Calculated properties

S_Al substitution at the Σ3 (111)[1-10] STGB in CsCl-type RuAl, 6.49 at/nm² of solute by r2SCAN => smallest distance between an sulfur atom and any ruthenium atom 2.32 Å, sulfur solute charge by Bader partitioning -0.52 e, solute-induced expansion normal to the boundary (relative to the clean boundary) 0.06 Å
S at the (10-12)[1-210] symmetric tilt grain boundary in hcp Ru, substituting for Ru, 2.92 solute atoms per nm² by r2SCAN => smallest distance between an sulfur atom and any ruthenium atom 2.35 Å, sulfur solute charge by Bader partitioning -0.56 e, solute-induced expansion normal to the boundary (relative to the clean boundary) -0.08 Å